{"formula": "GaZnHgAgSe4", "sg": "I-4", "xc": "r2SCAN+rVV10", "net magnetization [μ_B/atom]": 0.00}
{"formula": "CaRuGe", "sg": "P4/nmm", "xc": "DFT (r2SCAN)", "net magnetization [μ_B/atom]": 0.00}
{"formula": "Ta3ScC3", "sg": "Cmcm", "xc": "DFT (PBEsol)", "net magnetization [μ_B/atom]": 0.00}
{"formula": "CdMg7Na4K4H24", "sg": "C2/m", "xc": "DFT (r2SCAN)", "net magnetization [μ_B/atom]": 0.00}
{"formula": "BaMg3GeBiI", "sg": "P-3m1", "xc": "r2SCAN+rVV10", "net magnetization [μ_B/atom]": 0.00}
{"formula": "Rh5Tl2O10", "sg": "P21/m", "xc": "DFT (r2SCAN)", "net magnetization [μ_B/atom]": 0.00}
{"formula": "Zr2SnGeSbTe", "sg": "P4mm", "xc": "DFT (r2SCAN)", "net magnetization [μ_B/atom]": 0.00}
{"formula": "Al2FeTc", "sg": "Fm-3m", "xc": "DFT (r2SCAN)", "net magnetization [μ_B/atom]": 0.00}
{"formula": "Sn2CaO3", "sg": "Pnma", "xc": "r2SCAN+rVV10", "net magnetization [μ_B/atom]": 0.00}
{"formula": "CaZnSiO4", "sg": "Pnma", "xc": "HSEsol", "net magnetization [μ_B/atom]": 0.00}
{"formula": "ZrTe", "sg": "P-3m1", "xc": "DFT (r2SCAN)", "net magnetization [μ_B/atom]": 0.00}
{"formula": "AlWCo2", "sg": "Fm-3m", "xc": "DFT (r2SCAN)", "net magnetization [μ_B/atom]": 0.74}
{"formula": "Al3La4BaSi7", "sg": "P-6m2", "xc": "DFT (r2SCAN)", "net magnetization [μ_B/atom]": 0.00}
{"formula": "CsIO3", "sg": "R3m", "xc": "DFT (r2SCAN)", "net magnetization [μ_B/atom]": 0.00}
{"formula": "Bi3SbTe6", "sg": "R-3m", "xc": "r2SCAN+rVV10", "net magnetization [μ_B/atom]": 0.00}
{"formula": "Ga2ZnSiN4", "sg": "Pmn21", "xc": "hybrid DFT (HSE06)", "net magnetization [μ_B/atom]": 0.00}
{"formula": "BaSrHfGeO6", "sg": "F-43m", "xc": "DFT (r2SCAN)", "net magnetization [μ_B/atom]": 0.00}
{"formula": "Fe-microcline (FeKSi3O8)", "xc": "r2SCAN+U", "net magnetization [μ_B/atom]": 0.00}
{"formula": "Y5TaN6", "sg": "C2/c", "xc": "DFT (r2SCAN)", "net magnetization [μ_B/atom]": 0.00}
{"formula": "VLi3O4", "sg": "P-43m", "xc": "r2SCAN+U", "net magnetization [μ_B/atom]": 0.00}
{"formula": "NaSc8(NH)(NH2)3F20", "sg": "Pm", "xc": "DFT (r2SCAN)", "net magnetization [μ_B/atom]": 0.00}
{"formula": "Na2BN", "sg": "Imm2", "xc": "DFT (r2SCAN)", "net magnetization [μ_B/atom]": 0.00}
{"formula": "Zr5Hg4C4", "sg": "P-3m1", "xc": "DFT (r2SCAN)", "net magnetization [μ_B/atom]": 0.00}
{"formula": "N6H24Rb3Mg7Ru2F27", "sg": "R-3", "xc": "hybrid DFT (HSE06)", "net magnetization [μ_B/atom]": 0.00}